DFT results

- InAsNi₂O₆ [R3, No. 146], on the lattice of InSbNi2O6: DFT (PBEsol) mean nearest-neighbour distance 1.965 Å, average nearest-neighbor distance at the 6-coordinate As site 1.914 Å